{"formula": "In2AlGaSSe3", "sg": "P3m1, no. 156", "xc": "revPBE+D3(BJ)", "remark": "doubtful: it includes the strain energy of another functional's geometry", "energy of mixing from In2Ga2SSe3 and In2Al2SSe3 in the P3m1 structure [meV/atom]": -9.566}